{"compound": "perovskite cadmium titanium oxide", "space_group": "Pnma", "method": "r2SCAN meta-GGA", "net magnetic moment [μB/atom]": 0.00}